DFT results

## rhombohedral B₂CTh (space group No. 166)
r2SCAN results
K0: 185 GPa

## ZrTi2Sb3 (space group P63/mmc)
r2SCAN results
atomic volume: 23.2 Å3/atom